DFT results

When the product complex of the gas-phase oxygen transfer IrCl3 + N2O → IrOCl3 + N2 (triplet) is calculated with PBE0-D3(BJ)//ωB97X-D3(BJ) (remark: not checked against measurements; strong spin-orbit coupling is left out), the ΔH(298 K) relative to separated reactants is -108.7 kJ mol⁻¹. We ran r2SCAN-D4//ωB97X-D3(BJ) on an intermediate of the gas-phase ligand exchange Rh(hfac)(CO)2 + BH3 → RhH(CO)2 + BH2OC(CF3)(CHC(CF3)(O)) (singlet, with both the old and the new bonds; hfac: hexafluoroacetylacetonate) (remark: not checked against measurements) and found that its ΔH(298 K) relative to separated reactants is -64.6 kJ mol⁻¹. We ran PW6B95-D3(BJ)//ωB97X-D3(BJ) on the reactant complex of the gas-phase oxidative addition Ir(MeCp) + H2S → IrH(MeCp)(SH) (triplet) (remark: not checked against measurements; strong spin-orbit coupling is left out) and found that its ΔH(298 K) relative to separated reactants is -160.4 kJ mol⁻¹. When the encounter complex for gas-phase conversion of MoF5 and AlH(CH3)2 into MoHF4 and Al(CH3)2F by ligand exchange (doublet) is calculated with PBE0-D3(BJ)//ωB97X-D3(BJ) (remark: not checked against measurements), the ΔH(298 K) relative to separated reactants is -127.9 kJ mol⁻¹. When the reactant complex of the gas-phase ligand exchange PtF6 + TiCl4 → PtClF5 + TiCl3F (triplet) is calculated with PBE0-D3(BJ)//ωB97X-D3(BJ) (remark: not checked against measurements; strong spin-orbit coupling is left out), the ΔH(298 K) relative to separated reactants is -129.9 kJ mol⁻¹. When the product complex of the gas-phase ligand exchange Sn(N(CH3)2)4 + Al(CH3)3 → Sn(N(CH3)2)3(CH3) + Al(N(CH3)2)(CH3)2 (singlet) is calculated with PBE0-D3(BJ)//ωB97X-D3(BJ) (remark: not checked against measurements), the ΔH(298 K) relative to separated reactants is -204.9 kJ mol⁻¹. We ran r2SCAN-D4//ωB97X-D3(BJ) on the gas-phase adduct of BBr3 with (CH3)3CNH2 preceding protonolysis to BBr2NHC(CH3)3 and HBr (singlet) (remark: not checked against measurements) and found that its ΔH(298 K) relative to separated reactants is -112.5 kJ mol⁻¹. We ran ωB97M-V//ωB97X-D3(BJ) on the reactant complex of the gas-phase ligand exchange InF3 + BBr3 → InBrF2 + BBr2F (singlet) (remark: not checked against measurements) and found that its ΔH(298 K) relative to separated reactants is -45.8 kJ mol⁻¹. When the reactant complex of the gas-phase oxidative addition RhCp + HBr → RhHCpBr (triplet) is calculated with PBE0-D3(BJ)//ωB97X-D3(BJ) (remark: not checked against measurements), the ΔH(298 K) relative to separated reactants is -63.7 kJ mol⁻¹. When the product complex of the gas-phase protolysis Hf(N(CH3)2)3Cp + HCOOH → Hf(N(CH3)2)3(HCOO) + CpH (singlet) is calculated with ωB97M-V//ωB97X-D3(BJ) (remark: not checked against measurements), the ΔH(298 K) relative to separated reactants is -60.6 kJ mol⁻¹. When the reactant complex of the gas-phase protolysis NbF5 + CH3C(O)OH → Nb(CH3C(O)O)F4 + HF (singlet) is calculated with ωB97M-V//ωB97X-D3(BJ) (remark: not checked against measurements), the ΔH(298 K) relative to separated reactants is -109.0 kJ mol⁻¹. When the reactant complex of the gas-phase ligand exchange Ir(Me-amd)(CO)2 + Zn(C2H5)2 → Ir(C2H5)(CO)2 + Zn(Me-amd)(C2H5) (singlet; Me-amd: N,N'-dimethylacetamidinate) is calculated with PW6B95-D3(BJ)//ωB97X-D3(BJ) (remark: not checked against measurements), the ΔH(298 K) relative to separated reactants is -45.5 kJ mol⁻¹.